Calculated properties

formula & symmetry & system & functional & result \\
\hline
Ti$_2$MnPd$_9$ & P4/mmm, tetragonal & point defect Mg$_{Mn}$, 1 in 4 & PET-OMat-S (machine-learned potential) & substitutional energy -1.03 eV \\
Rb$_2$CaSn$_2$Se$_4$ & C2/m, monoclinic & (0 1 0) slab, 4.2 Å film & BLYP & E$_{vac}$ − E$_{VBM}$ 4.14 eV \\